HSE06 on r2SCAN+rVV10 geometries run on free-standing ZrO2 slab (parent phase: non-polar orthorhombic Pbcn, orientation: (110), cation layers: 3), 5.0 x 5.6 x 5.2 Å reference cell for hkl, uncovered surfaces (remark: this method missed its lab check; the Pbcn crystal isn't quite a minimum; it may have no barrier to the lower form; only metastable; the k-mesh can miss a band edge) finished: ionisation energy from the bulk band edge (mean of both faces) = 7.36 eV
one-shot HSE06 on r2SCAN+rVV10 orbitals and geometries run on M-phase (P21/c) HfO2 (111) film with 3 layers of metal ions and vacuum on both sides, no adsorbates (remark: not checked against measurements; the k-mesh can miss a band edge) finished: E_vac − E_VBM averaged over both surfaces = 7.87 eV, EA (average of both surfaces) = 2.11 eV, calculated VBM–CBM gap (counting any surface states) = 5.76 eV
r2SCAN+rVV10 run on free-standing Hf0.5Zr0.5O2 slab (parent phase: tetragonal P42/nmc, orientation: (101), cation layers: 6), indexed on a 3.6 × 3.6 × 5.2 Å cell, Hf and Zr in alternate planes, bare, doped with 2 N for O and 1 O vacancy per 45 Å² cell, dopants in the second cation layer (remark: not checked against measurements; the doped film is only metastable; the k-mesh can miss a band edge) finished: ionisation energy I for the face near the dopant sites = 5.98 eV, E_vac − E_VBM at the far surface = 7.02 eV, surface electron affinity on the side of the slab closer to the dopants = 2.02 eV, electron affinity χ on the far side of the film = 3.07 eV, calculated VBM–CBM gap (counting any surface states) = 3.96 eV